Simulation summary

hydroxylated anatase TiO2(001) surface (4.7 terminal OH/nm²), Ti atom (in I2Ti; bonded to 2 I, and to 2 O of the surface) of the adsorbed product of the step O-H* + O-TiI3* → (O)2TiI2* + HI (earlier: TiI4 binds at O-H and loses I as HI), adsorbed at an areal density of 0.78/nm² by r2SCAN on r2SCAN+rVV10 geometries (remark: the real surface's full reconstruction is left out; the product may have lower forms) => Bader charge of Ti (ground state) 1.98 e, Bader charge of Ti (with the core hole, counting its charge) 1.70 e, adsorbate's gain of Bader electrons with the core hole (which overstates the charge transfer) 0.57